Simulation summary

At the HISS level, wurtzite ZnS (P63mc) (+6.75% shear strain between [1-100] and [0001]) shows a lowest ω$_{opt}$(Γ) (< 0 if imaginary) of 75.79 cm⁻¹.
At the r²SCAN+rVV10 level, CaSnO3 (C2/m) shows a lowest ω$_{opt}$(Γ) (< 0 if imaginary) of 67.63 cm⁻¹.
At the DFT (PBEsol) level, ordered ZnS<sub>0.25</sub>Se<sub>0.25</sub>Te<sub>0.5</sub> (P-42m, tetragonal) shows a lowest ω$_{opt}$(Γ) (< 0 if imaginary) of 59.67 cm⁻¹.
According to PBEsol+D3(BJ), K$_{2}$AlH$_{5}$ (P4/mmm) has a lowest ω$_{opt}$(Γ) (< 0 if imaginary) of 106.9 cm⁻¹.
At the PET-OMat-S (machine-learned potential) level, Ir2Ag5 (C2/m) shows a lowest ω$_{opt}$(Γ) (< 0 if imaginary) of 70.03 cm⁻¹.
According to PET-OMat-S (machine-learned potential), YLaAl4 (F-43m) has a lowest ω$_{opt}$(Γ) (< 0 if imaginary) of 127.8 cm⁻¹.
According to PET-OMAD-S (machine-learned potential), SrRu$_{2}$O$_{6}$ (P-31m) has a lowest ω$_{opt}$(Γ) (< 0 if imaginary) of 126.0 cm⁻¹.
According to HSE06 hybrid DFT, PbCd$_{2}$ZnSe$_{4}$ (Pm) (-2.4% biaxial strain parallel to (001)) has a lowest ω$_{opt}$(Γ) (< 0 if imaginary) of 21.65 cm⁻¹.
According to N12, ZnNi$_{2}$Ga (Fm-3m) has a lowest ω$_{opt}$(Γ) (< 0 if imaginary) of 173.3 cm⁻¹.
At the HSE06 hybrid DFT level, Mo$_{8}$Al$_{3}$B (P422) shows a lowest ω$_{opt}$(Γ) (< 0 if imaginary) of 96.30 cm⁻¹.
According to r²SCAN+D3(BJ), TiMoReS$_{6}$ (Cm) has a lowest ω$_{opt}$(Γ) (< 0 if imaginary) of 114.6 cm⁻¹.
At the SevenNet-l3i5 (machine-learned potential) level, SrPdCd (P-6m2) shows a lowest ω$_{opt}$(Γ) (< 0 if imaginary) of 51.02 cm⁻¹.